First-principles data

| Crystal | System | Method | Remark | Result |
|---|---|---|---|---|
| a-HfO2 with an OH site density of 6.7 sites/nm² | reaction [C3H3N2]H* + HfCl4 → [C3H3N2]HfCl3* + HCl at a full inhibitor layer of imidazole (bound by imidazole + OH* → C3H3N2* + H2O; 3.3 per nm²), 10 Pa gas pressure, 1.19 nm² cell | transition-state theory on ωB97M-V//r2SCAN+rVV10 | not checked against measurements; an unconfirmed saddle; one patch of a glass that a learned potential made; with estimated vibrations | log10[k(250 °C)/s⁻¹] for the adsorbed precursor state reacting -9.2 |
| pristine W(110) | reaction AlMe2(OiPr) → AlMe(OiPr)* + Me* (AlMe2(OiPr) = isopropoxodimethylaluminium) at a full inhibitor layer of butanethiol (bound by BuSH → C4H9S* + ½ H2; 6.1 per nm²), A = 1.48 nm² per cell | rev-vdW-DF2//r2SCAN+rVV10 | not checked against measurements; a higher saddle may lie on the way; from a constrained structure, not a true saddle; the inhibitors move aside, over an unknown barrier | transition-state energy referenced to the reactants at infinite separation 3.15 eV; energy barrier with respect to the adsorbed state 3.48 eV; ΔETS = ETS(with inhibitor) − ETS(without inhibitor), best site on each surface 5.71 eV |
| pristine Ru(10-10) | inhibitor layer of butanethiol (bound by BuSH → C4H9S* + ½ H2), A = 0.92 nm² per cell | r2SCAN+rVV10 | this method missed its lab check on layers' densities and losses; its electronic state is in doubt | saturation density of molecules, until sites are exhausted or further molecules bind over 2.0 eV more weakly than the first 6.5 molecules per nm² |
| bare TiN(100) | reaction [C2H3O2]* + RuCpEt(CO)2 → [C2H3O2]Ru(C5H5)Et(CO)* + CO (RuCpEt(CO)2 = dicarbonyl(cyclopentadienyl)(ethyl)ruthenium) at a full inhibitor layer of acetic acid (bound by AcOH → C2H3O2* + ½ H2; 5.6 per nm²), 1.78 nm² cell, gas at 10 Pa | transition-state theory on rev-vdW-DF2//r2SCAN+rVV10 | not checked against measurements; from a constrained structure, not a true saddle; the final products' energy is unknown; with estimated vibrations | log₁₀ of the net reaction rate per surface site (s⁻¹) at 150 °C, side reactions ignored -61.1; log₁₀ of the net reaction rate per surface site (s⁻¹) at 250 °C, side reactions ignored -49.8; log₁₀ of the net reaction rate per surface site (s⁻¹) at 350 °C, side reactions ignored -42.1 |
| a-SiO2 with an OH site density of 4.1 sites/nm² | bis(ethylcyclopentadienyl)ruthenium adsorbed on a full inhibitor layer of phenylphosphonic acid (bound by PhPO3H2 + OH* → PC6H6O3* + H2O; 3.4 per nm²), 10 Pa gas pressure, 1.45 nm² cell | transition-state theory on r2SCAN+rVV10 | not checked against measurements; one patch of a glass that a learned potential made; the slab has a lower form; with estimated vibrations | log10(equilibrium coverage) of the molecularly adsorbed species at 250 °C, as a fraction of sites and with reactions neglected -8.6 |
| amorphous Si3N4 with 4.3 NH2 and 4.3 NH per nm², carrying the product of CoCp(CO)2 → Co(C5H5)(CO)* + CO | reaction Co(C5H5)(CO)* + H2 → CoH(C5H5)(CO)* + H* (with that H on an atom that held the fragment), A = 1.16 nm² per cell | ωB97M-V//r2SCAN+rVV10 | not checked against measurements; a spin crossing wasn't calculated; from a constrained structure, not a true saddle; its edge-sharing tetrahedra may be unusually reactive; its electronic state is in doubt; one patch of a glass that a learned potential made; the precursor's own reaction is doubtful; the slab has a lower form | transition-state energy referenced to the reactants at infinite separation 0.02 eV |
| pristine Cu(111) | (benzene)(1,3-cyclohexadiene)ruthenium adsorbed on a full inhibitor layer of butanethiol (bound by BuSH → C4H9S* + ½ H2; 6.1 per nm²), less one molecule per cell,, 10 Pa gas pressure, 1.48 nm² cell | transition-state theory on rev-vdW-DF2//r2SCAN+rVV10 | not checked against measurements; with estimated vibrations | log10(equilibrium coverage) of the molecularly adsorbed species at 250 °C, as a fraction of sites and with reactions neglected -10.0 |